Compound & System & Functional & Remark & Ta–N distance for the scissile bond (attacked to departing atom) [Å] & d(Ta–Br) between the attacked atom and the Br from the molecule [Å] & Distance between the Br of the molecule and the transferred H [Å] & Distance between the leaving N and the transferred H [Å] \\
\hline
amorphous Ta3N5 & reaction Ta-N + HBr → Ta-Br + H-N of one molecule with one Ta-N bond, at one 2.12 Å bond picked as typical, with the attacked Ta bonded to 6 N, and the leaving N to 4 Ta at angles of 88°, 99° and 171° to the bond, with the molecule beside it, before it reacts & r²SCAN+rVV10 & a learned potential made the glass; other bonds change too & 2.17 & 2.57 & 1.46 & 2.54 \\